Computed values

Within DFT-r2SCAN, hexagonal Ti4InC2As (space group P-6m2) is found to have a mass density of 5.938 g cm⁻³, a mean nearest-neighbour distance of 2.310 Å, a cell parameter a of 3.165 Å, a unit cell dimension c of 13.06 Å and a mean distance between the titanium site and the 3 closest atoms of 2.144 Å.
TiV2 (space group Fd-3m) was studied in DFT-r2SCAN, where its mass density equals 5.595 g cm⁻³, its mean nearest-neighbour distance equals 2.649 Å, its cell parameter a equals 7.085 Å and its mean distance between the titanium site and the 16 closest atoms equals 2.970 Å.
orthorhombic Ti3W2Zn (space group Cmmm) was studied in DFT-r2SCAN, where its mass density equals 10.14 g cm⁻³, its mean nearest-neighbour distance equals 2.681 Å, its cell parameter a equals 4.497 Å, its unit-cell edge length b equals 13.06 Å, its unit cell dimension c equals 3.216 Å and its mean distance between the tungsten site and the 14 closest atoms equals 2.911 Å.
orthorhombic ZnSnO3 (space group Pnma) was studied in DFT-r2SCAN, where its mass density equals 7.008 g cm⁻³, its mean nearest-neighbour distance equals 2.014 Å, its cell parameter a equals 5.323 Å, its unit cell dimension c equals 5.292 Å and its Sn–neighbour distance averaged over the 6 closest atoms equals 2.070 Å.
SrPtZn2 (space group R3m) was studied in DFT-r2SCAN, where its mass density equals 7.635 g cm⁻³, its mean nearest-neighbour distance equals 2.687 Å, its cell parameter a equals 4.401 Å, its unit cell dimension c equals 16.09 Å and its mean distance between the platinum site and the 6 closest atoms equals 2.597 Å.
Within DFT-r2SCAN, KLiNb2O6 (space group R3) is found to have a mass density of 4.339 g cm⁻³, a mean nearest-neighbour distance of 1.976 Å, a cell parameter a of 5.565 Å, a unit cell dimension c of 14.04 Å, a Li–neighbour distance averaged over the 6 closest atoms of 2.363 Å and a K–neighbour distance averaged over the 6 closest atoms of 2.697 Å.
Within r2SCAN+D3(BJ), trigonal HfZrSnTe6 (space group P312) is found to have a mass density of 6.725 g cm⁻³, a mean nearest-neighbour distance of 2.896 Å, a cell parameter a of 7.035 Å, a unit cell dimension c of 6.648 Å and a mean distance between the tellurium site and the 3 closest atoms of 2.927 Å.
monoclinic IrRu (space group C2/m) was studied in DFT-r2SCAN, where its mass density equals 17.59 g cm⁻³, its mean nearest-neighbour distance equals 2.663 Å, its cell parameter a equals 9.826 Å, its unit-cell edge length b equals 2.718 Å, its unit cell dimension c equals 4.722 Å and its lattice angle β of the conventional cell equals 118.5 degrees.
Within DFT-r2SCAN, trigonal BaTiP2O8 (space group P-3m1) is found to have a mass density of 3.677 g cm⁻³, a mean nearest-neighbour distance of 1.678 Å, a cell parameter a of 5.155 Å, a unit cell dimension c of 7.361 Å and a mean distance between the titanium site and the 6 closest atoms of 1.929 Å.
Within DFT-r2SCAN, tetragonal ZnPbTe2 (space group P-4m2) is found to have a mass density of 5.912 g cm⁻³, a mean nearest-neighbour distance of 2.797 Å, a Zn–neighbour distance averaged over the 4 closest atoms of 2.684 Å and a Pb–neighbour distance averaged over the 4 closest atoms of 3.138 Å.
K2CaCl4 (space group C2/m) was studied in DFT-r2SCAN, where its mass density equals 2.142 g cm⁻³, its mean nearest-neighbour distance equals 2.853 Å, its cell parameter a equals 13.35 Å, its unit-cell edge length b equals 4.073 Å, its unit cell dimension c equals 8.491 Å and its lattice angle β of the conventional cell equals 119.1 degrees.
Within DFT-r2SCAN, tetragonal HfTiMoNi (space group P4mm) is found to have a mass density of 10.01 g cm⁻³, a mean nearest-neighbour distance of 2.704 Å, a cell parameter a of 3.197 Å, a unit cell dimension c of 6.188 Å and a mean distance between the nickel site and the 14 closest atoms of 2.916 Å.
Within DFT-r2SCAN, HfAgGe (space group P-6m2) is found to have a mass density of 11.17 g cm⁻³, a mean nearest-neighbour distance of 2.705 Å, a cell parameter a of 4.428 Å, a unit cell dimension c of 3.143 Å and a mean distance between the germanium site and the 3 closest atoms of 2.557 Å.
Within DFT-r2SCAN, rhombohedral ordered HgS0.25Se0.75 (space group R3m) is found to have a mass density of 7.761 g cm⁻³, a mean nearest-neighbour distance of 2.634 Å, a cell parameter a of 4.326 Å, a unit cell dimension c of 42.43 Å and a mean distance between the mercury site and the 4 closest atoms of 2.651 Å.
LaPrPt10 (space group Immm) was studied in DFT-PBEsol, where its mass density equals 17.05 g cm⁻³, its mean nearest-neighbour distance equals 2.741 Å, its cell parameter a equals 5.356 Å, its unit-cell edge length b equals 8.753 Å, its unit cell dimension c equals 9.268 Å and its Pr–neighbour distance averaged over the 18 closest atoms equals 3.331 Å.
Within DFT-r2SCAN, tetragonal TiTaN (space group P4/nmm) is found to have a mass density of 10.62 g cm⁻³, a mean nearest-neighbour distance of 2.101 Å, a cell parameter a of 2.954 Å, a unit cell dimension c of 8.706 Å and a mean distance between the titanium site and the 5 closest atoms of 2.092 Å.
Within DFT-r2SCAN, rhombohedral Sn3CdSSe3 (space group R3m) is found to have a mass density of 5.909 g cm⁻³, a mean nearest-neighbour distance of 2.836 Å, a cell parameter a of 4.165 Å, a unit cell dimension c of 41.39 Å and a mean distance between the tin site and the 6 closest atoms of 3.004 Å.
Within DFT-r2SCAN, AgAuAl2Se4 (space group I-4) is found to have a mass density of 5.740 g cm⁻³, a mean nearest-neighbour distance of 2.460 Å, a cell parameter a of 5.946 Å, a unit cell dimension c of 11.04 Å and an Al–neighbour distance averaged over the 4 closest atoms of 2.400 Å.
Zr3VO (space group Pm-3m) was studied in DFT-r2SCAN, where its mass density equals 6.508 g cm⁻³, its mean nearest-neighbour distance equals 2.398 Å, its cell parameter a equals 4.429 Å and its mean distance between the vanadium site and the 12 closest atoms equals 3.132 Å.
Within DFT-r2SCAN, monoclinic SnPbGe3Si3 (space group Pm) is found to have a mass density of 5.193 g cm⁻³, a mean nearest-neighbour distance of 2.490 Å, a cell parameter a of 7.190 Å, a unit-cell edge length b of 4.135 Å, a unit cell dimension c of 7.193 Å and a lattice angle β of the conventional cell of 110.1 degrees.
Within DFT-r2SCAN, BiTeF (space group P63mc) is found to have a mass density of 7.052 g cm⁻³, a mean nearest-neighbour distance of 2.699 Å, a cell parameter a of 4.173 Å, a unit cell dimension c of 11.10 Å and a mean distance between the tellurium site and the 10 closest atoms of 3.483 Å.
trigonal BeCd3STe3 (space group P3m1) was studied in DFT-HSE06, where its mass density equals 5.277 g cm⁻³, its mean nearest-neighbour distance equals 2.618 Å, its cell parameter a equals 4.358 Å, its unit cell dimension c equals 14.56 Å and its mean distance between the beryllium site and the 4 closest atoms equals 2.525 Å.
YGaO2Te (space group P4mm) was studied in DFT-r2SCAN, where its mass density equals 5.828 g cm⁻³, its mean nearest-neighbour distance equals 2.184 Å, its cell parameter a equals 3.842 Å, its unit cell dimension c equals 6.143 Å and its mean distance between the Te site and its first-shell neighbors equals 2.555 Å.
Na2CuNbS4 (space group I-42m) was studied in DFT-HSE06, where its mass density equals 2.817 g cm⁻³, its mean nearest-neighbour distance equals 2.408 Å, its cell parameter a equals 5.532 Å, its unit cell dimension c equals 12.74 Å and its mean distance between the niobium site and the 4 closest atoms equals 2.281 Å.